compound  symmetry  system  theory  remark  result
otherwise H-passivated Si(001)-2×1 surface  -  reaction SiH3CH3(g) → SiH2CH3* + H* (dissociative adsorption) at the two atoms of one dimer (bare Ge and bare Ge), A = 2.36 nm² per surface cell  ωB97M-V//r2SCAN+rVV10 with a CCSD(T) cluster correction  r2SCAN+rVV10 missed its lab check on barriers  barrier height referenced to the adsorbed state 0.62 eV; relative energy of the transition state (zero = separated reactants) 0.17 eV; reverse reaction barrier 2.14 eV; ΔE‡_overall, largest rise from any state to a subsequent one 0.62 eV
TaN  P-6m2  free-standing 0.99 nm diameter [10-10] nanowire, 36 atoms per repeat, as Ta18N18, 300 K, current along the wire, by projection on atomic spheres  DFT (r2SCAN)  magnetic here, unlike the bulk, perhaps spuriously  fraction of the ballistic conductance carried by undercoordinated atoms 69.0 %